{"compound": "α-cristobalite SiO2(101) with 4.9 single silanols per nm²", "system": "band of the O-H stretch of weakly hydrogen-bonded OH bonded to Si (4 modes per cell) at the reacting site before the step O-MoOCl3* + H → O-MoOCl2* + HCl (earlier: MoOCl4 binds at O-H and loses Cl as HCl), 1.6 nm² cell", "method": "GGA-PBEsol", "remark": "not checked against measurements", "infrared intensity per cell for polarization perpendicular to the surface [km/mol]": 130}